First-principles data

When Br6Cu2Sn (C2/m, #12) is calculated with HSEsol, the volume per atom is 30.5 A^3/atom.

When Lu2VO5 (C2/m) is calculated with r²SCAN, the density is 8.21 g cm⁻³ and the energy of cohesion is 6.89 eV atom⁻¹.

When ordered Hf0.8Zr0.2O2 (R-3m, #166) is calculated with r²SCAN, the density is 9.87 g cm⁻³, the energy relative to competing phases is 76 meV per atom and the energy of cohesion is 7.68 eV atom⁻¹.

We ran r2SCAN+U on NaFe2F6 (P1) and found that its volume per atom is 14.1 A^3/atom.

We ran r²SCAN on F4MoNa (P2/c, #13) and found that its maximum magnetic moment on an individual atom is 1.62 Bohr magnetons, its magnetisation μ_0M is 0.00 T and its energy gain of the FM state over the most stable alternative spin configuration is -4 meV per magnetic atom.

When MnO (P21/c) is calculated with r²SCAN, the density is 4.74 g cm⁻³, the energy relative to competing phases is 70 meV per atom and the energy of cohesion is 4.88 eV atom⁻¹. In the lab, MnO (Fm-3m) shows a cohesive energy of 915.1 kJ/mol (enthalpy of atomisation at 298 K). In the lab, MnO (manganosite, cubic, Fm-3m) shows a density of 5.37 g/cm³.

We ran r²SCAN on F6In2Si (Fm-3m, #225) and found that its theoretical band-gap energy is 4.09 eV.

When CuF6FeNa (Pc, #7) is calculated with r2SCAN+U, the theoretical smallest direct gap is 1.23 eV.

We ran r²SCAN on the manganese antimony nitride (0 0 1) surface (P-4m2, #115) and found that its specific surface energy is 0.76 J/m².

We ran PBE on manganese tetrafluoride (I41md, #109) and found that its magnetization M is 0.60 Bohr magnetons per atom.

We ran r²SCAN on Cs2HfHgO4 (P4/mmm, #123) and found that its density is 7.79 g cm⁻³ and its energy of cohesion is 4.49 eV atom⁻¹.

We ran r2SCAN+U on CsCrF3 (C2/c) and found that its volume per atom is 19.6 A^3/atom.

When ClPtSe (C2/m, #12) is calculated with r2SCAN+rVV10, the volume per atom is 23.6 A^3/atom.

When HfRuTe (F-43m) is calculated with PBE, the magnetization M is 0.00 Bohr magnetons per atom.

We ran r2SCAN linear response, Monte Carlo on NaO3Os (Pm-3m, #221) and found that its Néel temperature from linear-response theory is 765 K. Measurements on NaO3Os (orthorhombic perovskite, Pnma) find a Néel temperature of 410 K.

We ran r2SCAN+rVV10 on AuCs5P2 (P63/mmc, #194) and found that its magnetization M is 0.00 Bohr magnetons per atom.